DFT results

An ordered monolayer of the thiol C10H5F17S (R-SH → RS* + H*, R = 1H,1H,2H,2H-perfluorodecyl, H* on a surface anion) on adsorbate-free monoclinic HfO₂(1̄11) surface (surface density 3.44 molecules per nm², 3 in each cell) was studied in optB88-vdW on rev-vdW-DF2 geometries (remark: this kind of calculation missed its lab check; such changes were mostly too negative; protons moved, so the layer isn't quite the equation's product), where its surface-dipole contribution to the work function change on coating (vacuum-level step, no band bending) equals 0.08 eV.

an unsupported (110) slab of rutile SnO₂ (space group P42/mnm) containing 4 cation layers (clean film held at +2% biaxial lattice strain) was studied in one-shot HSE06 on r²SCAN+rVV10 orbitals and geometries (remark: not checked against measurements), where its surface energy (mean of both faces, relative to the equally strained crystal) equals 1.21 J/m2, its energy relative to the bulk rutile (P42/mnm) phase without strain equals 480.6 meV per cation and its energy of the equally strained crystal that it was cut from relative to the bulk rutile (P42/mnm) phase without strain equals 57.1 meV per cation.

a ferroelectric Pca2_1 Hf₀.₅Zr₀.₅O₂(001) film sandwiched between Mo(110) electrodes under short-circuit conditions (8 cation layers thick, ordered alloy, bcc Mo strained to match the film, abrupt single-domain model, polarization referenced to cubic fluorite, top interface with all outermost cations replaced by Y and 1/2 O removed per outermost cation, polarization pointing away from that interface) was studied in RPBE on r²SCAN+rVV10 geometries (remark: not checked against measurements), where its E_⊥ in the film (normal to the film plane, negative if opposing P) equals -9.1 MV/cm.

Within harmonic transition-state theory on r²SCAN+rVV10//rev-vdW-DF2, the reaction Cu(hfac)(cod)* + H* → Cu(cod)* + Hhfac* on Al-terminated θ-CuAl2(001) (Hhfac: hexafluoroacetylacetone (enol), cod: 1,5-cyclooctadiene, hfac: hexafluoroacetylacetonate) (remark: the same calculation in rev-vdW-DF2 missed its lab check on barriers; a bond is so stretched that an adsorbate may be little more than its pieces; the barrier may be far too high, as the path may not begin at the reactant's lowest pose; only an estimate, as no saddle converged) is found to have a common logarithm of the rate constant of the forward reaction in s⁻¹ per site, at 200 °C and unit coverages of 7.1, a common logarithm of the rate constant of the forward reaction in s⁻¹ per site, at 300 °C and unit coverages of 8.0 and a common logarithm of the rate constant of the forward reaction in s⁻¹ per site, at 400 °C and unit coverages of 8.7.